First-principles data

## Pd_Ta substitutional defect in amorphous Ta50C25N25, unweighted average over sites
PBEsol on r2SCAN geometries results
remark: not checked against measurements; a learned potential made the glass; some hops end in hardly any well; some hops differ from the host atom's; only 2 sites gave a value; sites were chosen for an easy hop of the host's atom
excess activation energy of vacancy-mediated hopping over Ta's own (hop barrier difference less vacancy binding): -1.03 eV

## amorphous In-Ga-Zn-O (In:Ga:Zn = 1:1:4), In atom (bonded to 5 O; 3.91 Å from the defect) at interstitial H (charge +1; as a hydroxyl; nearest metals Zn at 2.4 Å, Zn at 2.4 Å, Zn at 2.4 Å, Zn at 2.6 Å and In at 2.7 Å)
DFT (r2SCAN) results
remark: not checked against measurements; a learned potential made the glass; includes a lasting rearrangement of the glass; without the cell's charged background, about 0.2 eV higher per unit of positive charge; with the core hole its sign may differ
ΔE_B(In 1s, initial state) with respect to the pristine-film In average: -0.18 eV
initial-state In 1s core-level binding energy shift relative to the same atom in the defect-free structure: 0.12 eV

## TiN in Fm-3m, Bi migration by the vacancy mechanism, on Ti's site, paired with a vacancy of Ti
optB86b-vdW on r2SCAN geometries results
remark: not checked against measurements
E_b(solute–vacancy), with E_b > 0 for attraction: 0.48 eV

## (Zn, Hf) co-doped layered hexagonal Al0.67Sc0.33N with 4.17% Zn and 4.17% Hf on the cation sites, layers held flat, zero stress, one Al28Sc16Hf2Zn2N48 special quasirandom structure (SQS)
HSE06 on r2SCAN+rVV10 geometries results
remark: this method missed its lab check
calculated energy band gap (counting any defect levels): 2.61 eV